DFT results

[r²SCAN+rVV10] NaLaHf2O6 (R3): formation energy = -3.56 eV atom⁻¹
[r²SCAN] Ba(OH)2·3H2O (Pm): formation energy = -1.35 eV atom⁻¹ [measured: Ba(OH)2(H2O)3 (Pnma): formation enthalpy = -442 kcal/mol (298 K)]
[GGA-PBE] BaCrSe2 (P4/nmm): formation energy = -1.18 eV atom⁻¹
[r²SCAN+rVV10] K2BeP2 (Pnma): formation energy = -0.55 eV atom⁻¹
[r²SCAN] Sr2AuH3 (P-3m1): formation energy = -0.58 eV atom⁻¹
[GGA-PBE] Ag2CaTiO4 (Pnnm): formation energy = -1.94 eV atom⁻¹
[r²SCAN] KAlSCl2 (Ima2): formation energy = -1.78 eV atom⁻¹
[HSEsol] CuCdBS3 (Cm): formation energy = -0.53 eV atom⁻¹